First-principles data

[DFT (r2SCAN)] Na₂SnNb₃O₉ in P3c1: net magnetic moment μ = 0.00 Bohr magnetons per atom
[DFT (r2SCAN)] Cs₂CuVTe₄ in Pca2₁: net magnetic moment μ = 0.00 Bohr magnetons per atom
[r²SCAN+U] SrCaCr(PO₄)₂ in P1̄: net magnetic moment μ = 0.00 Bohr magnetons per atom
[r²SCAN+rVV10] BeZn₃Al₄Sb₄Te₄ in R3m: net magnetic moment μ = 0.00 Bohr magnetons per atom
[DFT (r2SCAN)] B2P2O7F2 in C2: net magnetic moment μ = 0.00 Bohr magnetons per atom
[DFT (r2SCAN)] AgNbO₃ in R3̄: net magnetic moment μ = 0.00 Bohr magnetons per atom
[r²SCAN+rVV10] Hg₂SbOF₆ in Fd3̄m: net magnetic moment μ = 0.00 Bohr magnetons per atom
[r²SCAN+rVV10] CaGeSI in P3̄m1: net magnetic moment μ = 0.00 Bohr magnetons per atom
[r²SCAN+rVV10] Zn₂AlPSe₂ in Cmc2₁: net magnetic moment μ = 0.00 Bohr magnetons per atom
[r²SCAN+rVV10] Cs₂HgGeTe₄ in C2/c: net magnetic moment μ = 0.00 Bohr magnetons per atom
[hybrid DFT (HSE06)] Th₃GeO₈ in P4/nbm: net magnetic moment μ = 0.00 Bohr magnetons per atom
[DFT (r2SCAN)] K3SrSi8 in P-3m1: net magnetic moment μ = 0.00 Bohr magnetons per atom